First-principles data

According to r2SCAN meta-GGA, Ag₆ZnF₁₂ (space group R3̄) has a NN Zn–F separation of 2.01 angstrom and a NN Ag–F separation of 2.16 angstrom.
At the r²SCAN+rVV10 level, Hg₅Te₄S (space group R3m) shows a NN Hg–S separation of 2.55 angstrom and a NN Hg–Te separation of 2.80 angstrom.
According to r2SCAN meta-GGA, Ca₂AgSbS₄ (space group Fmm2) has a NN Sb–S separation of 2.47 angstrom, a NN Ag–S separation of 2.68 angstrom and a NN Ca–S separation of 2.83 angstrom.
At the r2SCAN meta-GGA level, beta-V2N (space group P-31m) shows a NN V–N separation of 1.98 angstrom.
At the r²SCAN+U level, SrMgNiF6 (space group P-31c) shows a NN Mg–F separation of 1.98 angstrom, a NN Ni–F separation of 2.01 angstrom and a NN Sr–F separation of 2.44 angstrom.
At the r²SCAN+rVV10 level, Rb₂MnP₂S₆ (space group P2₁/c) shows a NN P–S separation of 2.02 angstrom, a NN Mn–S separation of 2.60 angstrom and a NN Rb–S separation of 3.37 angstrom.
At the r2SCAN meta-GGA level, Ba2SrSi6O12N2 (space group P-3) shows a NN Si–O separation of 1.59 angstrom, a NN Si–N separation of 1.73 angstrom, a NN Sr–O separation of 2.60 angstrom and a NN Ba–O separation of 2.86 angstrom.
According to r2SCAN meta-GGA, Sc₃ZrO₆ (space group P2₁/m) has a NN Sc–O separation of 2.04 angstrom and a NN Zr–O separation of 2.21 angstrom.